First-principles data

[GGA-PBEsol] BaSrTa2N2O4 (space group Cm) (remark: doubtful: the cell and its end members may not have kept one structure): energy of mixing from SrTaNO2 and BaTaNO2 in the Ima2 structure = 8.677 meV/atom